Calculated properties

r²SCAN+rVV10 run on Sc2SiSe (Cmcm), neutral Se vacancy defect (VSe) finished: change of the net moment by a vacancy = 0.00 μB
r²SCAN+rVV10 run on calcium gallium sulfide Ca2Ga2S5 (P-3m1) finished: density = 3.12 g/cm³, energy above competing phases = 96 meV/atom, cohesive energy = 4.37 eV/atom